Simulation summary

BaCdNi₄O₈ (space group Imm2, No. 44) by PBE+U → a-axis length 8.187 Å, b 9.122 Å, unit-cell parameter c 5.143 Å
AlVC2 (space group P3m1), -1% biaxial strain in the (0001) plane by PET-OMat-S (machine-learned potential) → strain energy E_s 2.766 meV atom⁻¹, mean in-plane normal stress in the tension-positive convention -4.012 GPa
BaAuInAs₂ (space group P3m1, No. 156) by PBEsol → a-axis length 4.451 Å, unit-cell parameter c 7.893 Å, density 7.343 g/cm³, average nearest-neighbor distance 2.771 Å, minimum first-shell coordination distance d_min of As 2.570 Å, d_max from As to its first coordination shell 2.764 Å
cubic CsPbBr₃, external pressure of 2 GPa by GW (G0W0 from PBE) → computed direct band gap 2.251 eV
Cd₂HgTe₃ (space group P3m1, No. 156) by PBEsol → Hill-averaged shear modulus G_H 13.58 GPa, aggregate Young's modulus Y (VRH) 36.74 GPa, elastic stiffness coefficient c11 63.60 GPa, elastic stiffness coefficient c12 32.78 GPa, elastic stiffness coefficient c13 28.46 GPa, elastic stiffness coefficient c33 67.06 GPa
TiZrPTe2, sheet by PBEsol → a-axis length 3.687 Å, average nearest-neighbor distance 2.638 Å, out-of-plane distance between the outermost atoms 6.454 Å
BaTiO₃ (space group Pm, No. 6) by HSEsol → computed direct band gap 3.722 eV [expt.: BaTiO3 (P4mm): smallest direct gap 3.05 eV (298 K, optical absorption)]
Rb₂FBr (space group P4/mbm, No. 127), external pressure of 8 GPa by HSE06@PBE → computed direct band gap 5.848 eV